Simulation summary

Crystal, System, Functional, Remark, log10 k_fwd (s⁻¹) at 200 °C, log10 k_fwd (s⁻¹) at 300 °C, log10 k_fwd (s⁻¹) at 400 °C
reaction Mo(CH3C(O)CC(CH3)O)(acac)* → Mo(acac)* + CH3C(O)CC(CH3)O* on Mo(110) precovered with 11.4 O per nm², "1.75 nm² cell, acac: acetylacetonate", harmonic transition-state theory on RPBE//rev-vdW-DF2, "the layer rearranges into a higher form than its reference, and a lower one may exist; an adsorbed state may be short-lived; the layer has a lower arrangement that the search missed; the barrier may be too low, as DFT didn't follow the whole path", 0.4, 2.6, 4.2